First-principles data

We ran r2SCAN on the (100) Co1 Fe4 surface in #139 and found that its WF is 3.75 eV.
We ran r2SCAN+rVV10 on As1 La1 Se1 Sr3 Te2 in #160 and found that its net magnetic moment μ is 0.00 μ_B/atom.
We ran HSE06 on scandium tantalate (ScTaO4) in #113 and found that its calculated band-gap energy is 4.80 eV.
We ran r2SCAN on the (001) Co4 Si1 surface in #2 and found that its WF is 4.94 eV.
When Al2 Hg1 Mg2 Se6 in #5 is calculated with r2SCAN, the formation energy is -1.04 eV atom⁻¹.
When the (01-18) Gd2 H2 Rb1 S2 surface in #166 is calculated with r2SCAN, the WF is 2.11 eV.
When C5 N3 Ti16 in #8 is calculated with r2SCAN, the atomic volume is 12.9 Å³ per atom.
We ran HSE06+D3 on magnesium thioaluminate (MgAl2S4) in #164 and found that its net magnetic moment μ is 0.00 μ_B/atom.
We ran r2SCAN on As6 Cd1 Hf1 O24 Sc4 in #8 and found that its bulk modulus B is 155 GPa.
We ran r2SCAN on O9 Sn2 Ti4 in #5 and found that its formation energy is -2.74 eV atom⁻¹.
When the (112) B2 Lu1 Ni3 surface in #65 (non-spin-polarized) is calculated with r2SCAN, the surface energy is 2.15 J m⁻².
When Mg2 Rh4 Ti1 V1 in #227 is calculated with PBEsol, the calculated density is 8.28 g/cm^3, the E_compound − E_competing phases is 43 meV atom⁻¹ and the DOS at the Fermi level is 0.77 per eV per atom.
When B2 C2 Mg1 in #64 is calculated with r2SCAN, the shear modulus μ is 112 GPa and the modulus of elasticity is 274 GPa.
When the (001) surface of LaCoAl in C2/m (no spin) is calculated with PBEsol, the WF is 2.62 eV.
When KLa2InO5 in I4/mcm is calculated with r2SCAN, the net magnetic moment μ is 0.00 μ_B/atom.
When Sc6Pd6CuAl16 in Fm-3m is calculated with r2SCAN, the formation energy is -0.66 eV atom⁻¹.